DFT results

## orthorhombic BaBi2Mg2 (#62)
r2SCAN results
net spin moment: 0.0 μB per atom

## orthorhombic Ge2Pt3Sb (#63)
r²SCAN+rVV10 results
net spin moment: 0.0 μB per atom